Simulation summary

Within DFT-r2SCAN, ThNi4Be5Si4 (I4/mcm) is found to have a magnetization M of 0.00 μB/atom.

Within linear response in PBEsol, NaCu2S2 (P-3m1) is found to have an electron-phonon coupling constant of 0.27.